Computed values

amorphous ZrSiO4, one N2 molecule by r2SCAN on r2SCAN+rVV10 geometries (remark: not checked against measurements; a learned potential made the glass; in some cells what the saddle joins is unconfirmed, or the barrier is only a lower bound for its path) -> overall permeation barrier along the optimal minimum-energy path (MEP) through the glass, referenced to the isolated gas species (5-cell median) 2.49 eV, median of ETS − E_min for diffusion over 5 cells (TS: highest point of the easiest path through the glass, min: lowest-energy site) 2.20 eV
amorphous HfAl2O5, one N2 molecule, at one cell's bottleneck, in a ring of 3 Al, 1 Hf and 4 O atoms, centred 1.99 Å from the nearest atom of the undisturbed glass, closest contact N to O 2.11 Å by rev-vdW-DF2 on r2SCAN+rVV10 geometries (remark: not checked against measurements; a learned potential made the glass; bonds of the glass change; for the intact gas, which may also react with the glass; the gas is partly an ion, which semilocal DFT favours; a lower path may be missing) -> permeation barrier (highest point on the lowest-barrier path through the glass, relative to the free gas) 4.69 eV, diffusion activation energy ED (maximum along the most favourable pathway through the glass, measured from the most stable site) 3.76 eV
vitreous La2Si2O7, one N2 molecule by rev-vdW-DF2 on r2SCAN+rVV10 geometries (remark: not checked against measurements; a learned potential made the glass; in some cells a lower path may be missing, or what the saddle joins is unconfirmed, or the top is approximate, as no saddle converged, or the barrier is only a lower bound for its path, or one of the path's saddles is unconfirmed, so the barrier may be too low) -> overall permeation barrier along the optimal minimum-energy path (MEP) through the glass, referenced to the isolated gas species (5-cell median) 2.33 eV
vitreous Hf2Si2O5N2, one He atom, at one cell's bottleneck, in a ring of 1 Hf, 5 Si, 4 N and 2 O atoms, centred 1.98 Å from the nearest atom of the undisturbed glass, closest contact He to O 2.17 Å by PBE0-D3(BJ) on r2SCAN+rVV10 geometries (remark: not checked against measurements; a learned potential made the glass) -> permeation barrier (highest point on the lowest-barrier path through the glass, relative to the free gas) 0.53 eV, diffusion activation energy ED (maximum along the most favourable pathway through the glass, measured from the most stable site) 0.52 eV
amorphous In2O3, one H2 molecule, at one cell's bottleneck, in a ring of 3 In and 3 O atoms, centred 1.84 Å from the nearest atom of the undisturbed glass, closest contact H to O 1.87 Å by PBE0-D3(BJ) on r2SCAN+rVV10 geometries (remark: not checked against measurements; a learned potential made the glass; for the intact gas, which may also react with the glass; a lower path may be missing) -> permeation barrier (highest point on the lowest-barrier path through the glass, relative to the free gas) 2.10 eV, diffusion activation energy ED (maximum along the most favourable pathway through the glass, measured from the most stable site) 1.81 eV
vitreous GeO2, one He atom, at one cell's bottleneck, in a ring of 7 Ge and 7 O atoms, centred 2.27 Å from the nearest atom of the undisturbed glass, closest contact He to O 2.55 Å by r2SCAN on r2SCAN+rVV10 geometries (remark: not checked against measurements; a learned potential made the glass) -> permeation barrier (highest point on the lowest-barrier path through the glass, relative to the free gas) 0.16 eV, diffusion activation energy ED (maximum along the most favourable pathway through the glass, measured from the most stable site) 0.16 eV
vitreous GeSe2, one HF molecule, at the bottleneck in one periodic cell, closest contact 2.14 Å between H of the gas and Se of the glass, opening centred 2.61 Å from the nearest atom of the undisturbed structure by rev-vdW-DF2 on r2SCAN+rVV10 geometries (remark: not checked against measurements; a learned potential made the glass) -> permeation barrier (highest point on the lowest-barrier path through the glass, relative to the free gas) 0.07 eV, diffusion activation energy ED (maximum along the most favourable pathway through the glass, measured from the most stable site) 0.41 eV
vitreous SnO2, one N2 molecule by rev-vdW-DF2 on r2SCAN+rVV10 geometries (remark: not checked against measurements; a learned potential made the glass; for the intact gas, which may also react with the glass; in some cells a lower path may be missing, or what the saddle joins is unconfirmed, or the top is approximate, as no saddle converged) -> overall permeation barrier along the optimal minimum-energy path (MEP) through the glass, referenced to the isolated gas species (5-cell median) 4.90 eV, median of ETS − E_min for diffusion over 5 cells (TS: highest point of the easiest path through the glass, min: lowest-energy site) 2.96 eV